Computed values

We ran BEEF-vdW on strontium dinitrate (space group Pa3̄) and found that its a-axis length is 7.981 Å. In experiments on it, a = 7.78 Å (293 K).
When 1T-hafnium(IV) telluride (space group P3̄m1) is calculated with B3LYP (remark: it relaxed far from the starting structure), the computed direct band gap is 1.64 eV.
We ran HSE06 hybrid DFT on terbium iron garnet (TbIG) and found that its incompressibility is 167 GPa.
When filled skutterudite CaFe₄Sb₁₂ is calculated with DFT (PBE), the net magnetic moment μ is 0.12 Bohr magnetons per atom.